DFT results

We ran r2SCAN+rVV10 on atomic H adsorbed on Ge(111), with one H on each top Ge atom (coverage 0.80 per nm²) (remark: at best metastable, as a reacted form is lower in r2SCAN+rVV10; a bond of the surface opens) and found that its shortest bond from adsorbate H to surface Ge is 1.55 Å.